Cs2NaCrF6 (Fm-3m)
functional: r2SCAN meta-GGA
shear modulus (Hill average): 21.14 GPa
Young's modulus (Hill average): 54.52 GPa
elastic constant C11: 62.37 GPa
elastic constant C12: 33.53 GPa
elastic constant C44: 27.33 GPa
largest spin moment on one atom: 2.562 μB

niobium gallium chloride Nb2GaCl6 (C2/m)
functional: rev-vdW-DF2
volume: 23.1 Å³/atom